Formula, Method, Remark, Calculated Tauc optical gap [eV], Index of refraction at 633 nm
amorphous Ti40Ta35Y25 oxide, r2SCAN with HSE06's shift, a learned potential made the glass, 4.307, 2.156